DFT results

Sc₂MnRuCo₄C₂ [I4/mmm]; SOGGA (remark: doubtful: it includes the strain energy of another functional's geometry); formation enthalpy: -0.3 eV atom⁻¹
IFCl₂ [P1̄]; vdW-DF-C09; volume per atom: 24 Å³/atom
wurtz-stannite Cu₂ZnSiS₄, +0.75% axial strain in the [001] direction; DFT (r2SCAN); median of the energy distribution of optical transitions: 6.151 eV; strain energy per atom: 0.436 meV atom⁻¹; uniaxial stress σ (positive in tension): 1.121 GPa
Hf₃TaAl₂C₂ [P3m1]; LAK; calculated energy gap: 0.0 eV
TaMo₄Se₁₀ [P1], 4.5 GPa; HSE06+D3(BJ); density of states within about 0.4 eV of the Fermi energy: 0.223 states/eV per atom
WGeO₄ [Pnna], biaxially strained by -2% in the (001) plane; DFT (r2SCAN); harmonic average of the effective mass of holes over crystal directions: 3.110 mₑ; strain energy per atom: 6.995 meV atom⁻¹; mean biaxial stress (tension positive): -4.015 GPa
MoAg [R-3m]; MACE-MPA-0 (machine-learned potential) (remark: without LO-TO splitting); highest phonon wavenumber at q = 0 (without LO–TO splitting): 156 cm-1
C₁₄H₁₆Cu₂N₈S₄ [P1̄], 0.5 GPa; rVV10; calculated energy gap: 0.3 eV
Cd3ZnS3Te [P3m1], +2% uniaxial strain along [11-20]; Stillinger-Weber (force field); strain energy per atom: 2.802 meV atom⁻¹; uniaxial stress σ (positive in tension): 1.719 GPa
Hf₂ZrO [Cc]; MS-B86bl; density of states within about 0.2 eV of the Fermi energy: 0.329 states/eV per atom
ordered Rb₀.₅Cs₀.₅ScS₂ [P6̄m2]; TM; calculated energy gap: 1.8 eV
ScNi₄As₂ [P4₂/mnm]; DFT (r2SCAN); calculated energy gap: 0.0 eV